We ran HISS on zinc-blende InSb (space group F-43m) and found that its calculated band gap is 0.54 eV. When it is measured, the band gap is 0.17 eV (ZnS type, 298 K). We ran hybrid DFT (HSE06) on W₃Ge₂Si₄ (space group C222) and found that its calculated band gap is 0.27 eV. We ran PBEsol+D3(BJ) on CaC₂N₂Se₂ (space group C2/c) (under uniaxial strain of +1.2% in the [010] direction) and found that its calculated band gap is 2.94 eV. When TiNbTa₄ intermetallic (space group F4̄3m) (at the lattice parameters of TiNbCr₄) is calculated with DFT (r2SCAN), the calculated band gap is 0.00 eV. We ran DFT-PBEsol on Au₂SbAsS₄ (space group P1) (ε_biax = -2% in the (010) plane) and found that its calculated band gap is 0.67 eV. We ran sX-LDA on InAl3N3P (space group Pm) and found that its calculated band gap is 0.18 eV. We ran TPSSh on Al₄NP₂As (space group Cm) and found that its calculated band gap is 0.94 eV. When the rhenium aluminum germanide ReAlGe (space group P4/nmm) is calculated with DFT-PBEsol, the calculated band gap is 0.18 eV.